Computed values

[optB86b-vdW] (111) CaF2-type cobalt disilicide surface, 12.3 Å thick film: electronic density of states near the Fermi level (within about 0.2 eV) = 0.521 states/eV per atom
[LDA] indium metal (In) (I4/mmm, #139): electronic density of states near the Fermi level (within about 0.2 eV) = 0.438 states/eV per atom, average vF = 14.79 10⁵ m/s
[PBEsol] B33 NiHf: electronic density of states near the Fermi level (within about 0.2 eV) = 0.644 states/eV per atom, average vF = 3.371 10⁵ m/s
[PBE] (11-20) AlNb2C MAX phase surface (P6_3/mmc, #194), 6.2 Å thick film: electronic density of states near the Fermi level (within about 0.2 eV) = 0.691 states/eV per atom
[PBE+D3(BJ)] SnTiS4 (P2/m, #10): electronic density of states near the Fermi level (within about 0.2 eV) = 0.160 states/eV per atom
[PBE] (10-10) TiHfC2 surface (R-3m, #166), 4.6 Å thick film: electronic density of states near the Fermi level (within about 0.2 eV) = 0.847 states/eV per atom
[PBEsol] (010) Al3Ir surface (C2/m, #12), 8.7 Å thick film: electronic density of states near the Fermi level (within about 0.2 eV) = 0.453 states/eV per atom
[PBEsol] MoGe2 (Pnma), (001) surface, 8.5 Å film: electronic density of states near the Fermi level (within about 0.2 eV) = 0.491 states/eV per atom
[r²SCAN+SOC] MoWSi4 (Cmmm, #65): electronic density of states near the Fermi level (within about 0.2 eV) = 0.067 states/eV per atom
[rVV10] FeCdBr4 (C2/m, #12): electronic density of states near the Fermi level (within about 0.2 eV) = 0.562 states/eV per atom, near-EF spin polarization = -100 %, largest local magnetic moment (spin contribution) = 3.471 Bohr magnetons
[r²SCAN+rVV10] (001) NiPd2IrGe2 surface (P-4m2, #115), 12.7 Å thick film: electronic density of states near the Fermi level (within about 0.2 eV) = 0.432 states/eV per atom
[LDA] molybdenum (Mo), (001) face, 4.7 Å thick film: electronic density of states near the Fermi level (within about 0.2 eV) = 2.174 states/eV per atom